Calculated properties

* Si_Hf near the o-phase Hf0.5Zr0.5O2(100)/amorphous SiO2 heterointerface, 6.3 Å from interface 1 on the orthorhombic Hf0.5Zr0.5O2 side, site coordinated by 7 O: DFT-HSE06 (remark: one site in one model; involves a charge at which the stack's own anions bond to each other; this method missed its lab check) effective U for charge state +1 -0.29 eV
* clean β-Ga2O3(010) slab, C atom (in C2H6Al; bonded to 3 H and Al, and to Ga of the surface) of reacted AlMe3 (split into C2H6Al (on Ga and O) and CH3 (on Ga)), surface coverage 0.73 nm⁻²: r2SCAN on r2SCAN+rVV10 geometries (remark: the surface is metastable, as it has a lower form; other products may be lower) ground-state Bader charge of C -0.85 e, q_Bader(C) with the core hole (hole charge included) -1.43 e, Bader electrons gained by the adsorbate upon core-hole creation (overestimates the charge transfer) 0.29
* monoclinic HfO2 in P21/c, S(O)–Ta(Hf) center, charge 0, spin 1/2, on the O site with 3 Hf at a mean 2.08 Å, about C1 symmetry, nucleus: Hf with 7 O at 2.04 to 2.24 Å, 3.35 Å from the atom with the most spin: r2SCAN on HSE06 geometries (remark: hardly checked against measurements for such a metal; the isotropic part lacks core polarization) A_iso(¹⁷⁷Hf) 17.2 MHz, ¹⁷⁷Hf anisotropic hyperfine parameter b (A∥ = a + 2b) -0.43 MHz
* N diffusion along the coincidence interface between Mo (110) and Ti (0001), commensurate 15:14 supercell, rotated 0.4°, with Ti strained 1.4%/-0.6%: DFT-r2SCAN (remark: this method missed its lab check; an idealized interface; metastable, as the host can rebuild around the defect; a lower structure of the clean boundary exists) energy of substitutional N relative to the lowest-energy N configuration there 3.01 eV
* gas-phase WH2F4···AlH3 adduct formed prior to ligand exchange to WH3F3 and AlH2F, S = 0: ωB97X-D3(BJ) ΔS(298 K, 1 bar) relative to separated reactants -147.3 J/(mol K), W···Al separation in the additional bonding contact between the reactants 2.81 angstrom, order of the additional tungsten-aluminum bond between the two reacting species from Mayer analysis 0.38, H···Al separation in the additional bonding contact between the reactants 1.79 angstrom, order of the additional hydrogen-aluminum bond between the two reacting species from Mayer analysis 0.30, total Hirshfeld charge of the reactant 1 fragment -0.09 e
* unsupported (-111) nanosheet comprising 6 cationic layers of m-ZrO2 (P21/c), bare, doped with 1 Y for Zr and 1 interstitial H per 44 Å² cell, dopants in the middle layers: one-shot HSE06 on r2SCAN+rVV10 orbitals and geometries (remark: not checked against measurements; the k-mesh can miss a band edge) higher of the two faces' vacuum levels minus the valence band edge energy 7.59 eV, lower of the two faces' vacuum levels minus the valence band edge energy 7.45 eV, electron affinity of the surface with the higher vacuum level 2.50 eV, electron affinity (E_vac − EC), lower-E_vac surface 2.36 eV, computed Eg (counting any surface states) 5.09 eV
* cubic Y2O3 in Ia-3, Al on Y's site next to N on O's site, charge +4, C1 symmetry, local vibrational mode: the 5th highest of 6, mainly a stretch of O-Al: DFT-r2SCAN fraction of the mode's kinetic energy on one O atom 1.77 Å from the defect Al atom 0.63, mode kinetic energy fraction on the defect Al 0.24, fraction of the mode's kinetic energy on one O atom 1.75 Å from the defect Al atom 0.04, fraction of the mode's kinetic energy on one O atom 1.73 Å from the defect Al atom 0.03, displacement angle θ relative to ⟨111⟩ (defect Al) 11 degrees
* AlN (P63mc) with O on 2.78% of the N sites (1.3×10²¹ cm⁻³), periodic array of neutral dopants, at the undoped r2SCAN lattice, no spin-orbit coupling: DFT-r2SCAN (remark: the same calculation in HSE06 missed its lab check) computed shift in bandgap energy from the undoped to the doped crystal (host-like band edges) -0.218 eV
* CH3OH(ads) → CH3O(ads) + H(ads) on Ir(211) at a CH2CHCH2 precoverage of 1.8 nm⁻², surface cell area 1.09 nm²: harmonic transition-state theory on rev-vdW-DF2 (remark: this method missed its lab check on clean surfaces' barriers) log10(kf/s⁻¹) at 200 °C 9.8, log10(kf/s⁻¹) at 300 °C 10.3, log10(kf/s⁻¹) at 400 °C 10.7, log10 of the reverse rate constant in s⁻¹ at 300 °C, per site at unit coverages 3.0
* amorphous In-Ga-Zn oxide (In:Ga:Zn = 3:1:1), In atom (with a share of the trapped electrons; neighbours O at 2.16, 2.18, 2.31 and 2.57 Å; nearest metal Zn at 2.68 Å; 2.62 Å from the defect) at an O vacancy holding one H (charge -1; as H on metal; the missing O was bonded to 2 In and 2 Zn; nearest metals Zn at 1.8 Å, Zn at 1.9 Å, In at 2.1 Å, In at 2.6 Å and Zn at 3.7 Å): HSE06 on r2SCAN geometries (remark: such values missed their lab check, which had only other elements; a learned potential made the glass; it may ionize in a larger cell; metals trap two of the electrons, and in HSE06 such forms are almost never as stable as charge +1) ¹¹⁵In quadrupolar coupling constant C_Q -301 MHz, EFG asymmetry parameter η 0.64
* amorphous In-Zn oxide (In:Zn = 2:1), O atom (bonded to 4 In; 2.86 Å from the defect) at an O vacancy holding one H (charge +1; as H on metal; the missing O was bonded to 3 In and 1 Zn; nearest metals In at 2.3 Å, In at 2.4 Å, In at 2.4 Å, Zn at 2.7 Å and In at 2.9 Å): DFT-r2SCAN (remark: such values missed their lab check; a learned potential made the glass; the structure isn't a minimum in HSE06; includes a lasting rearrangement of the glass; the sign means little, as η is near 1) ¹⁷O NMR quadrupolar coupling parameter C_Q 1.49 MHz, EFG asymmetry parameter η 0.97
* the reaction HCOOH* → HCOO* + H* on Rh(211) precovered with 1.7 acac per nm², 1.78 nm² cell, acac: acetylacetonate: r2SCAN+rVV10//rev-vdW-DF2 (remark: the same calculation in rev-vdW-DF2 missed its lab check on clean surfaces' barriers; the slab's lower magnetic state isn't used) forward activation barrier from the adsorbed reactant 0.31 eV, reverse reaction barrier with respect to separately adsorbed products 1.32 eV
* gas-phase reaction Zr(NiPr2)(OMe)3 → ZrH(OMe)3 + iPrN=CMe2: transition-state theory on CCSD(T)//PBE0-D3(BJ) (remark: not checked against measurements; the saddle lies below the separated products) decadic logarithm of k∞ in s⁻¹ at a temperature of 300 °C -2.0, decadic logarithm of k∞ in s⁻¹ at a temperature of 400 °C 0.3
* HfZrO4 in Pc, Sc on Hf's site next to interstitial H, polar orthorhombic phase, Hf and Zr in alternate (001) planes, charge +1, spin 1/2, about C1 symmetry, nucleus: Sc with 7 O at 2.05 to 2.32 Å and 1 H at 2.28 Å, part of the defect, 2.15 Å from the atom with the most spin: r2SCAN on HSE06 geometries (remark: transition-metal guests' couplings missed their lab check) a_iso(⁴⁵Sc) -17.3 MHz, ⁴⁵Sc dipolar hyperfine coupling constant T (A∥ = a_iso + 2T) -0.29 MHz
* amorphous oxide of Ga and Zn in the atomic ratio 1:5, O atom (bonded to 1 Ga and 3 Zn; 3.01 Å from the defect) at interstitial H (charge -1; as H on metal; nearest metals Zn at 1.6 Å, Zn at 1.7 Å, Zn at 2.7 Å, Zn at 2.9 Å and Zn at 3.0 Å): DFT-r2SCAN (remark: such values missed their lab check; a learned potential made the glass; usually not the lowest form at this charge; includes a lasting rearrangement of the glass) ¹⁷O NMR quadrupolar coupling parameter C_Q -2.63 MHz, EFG asymmetry parameter η 0.53
* Si2CN4 in Aea2, Mo(C) defect: DD-RSH-CAM (remark: a charge may not be stable; a further charge may be stable; the carriers may be the host's own) lowest value of q among the stable charge states -4 e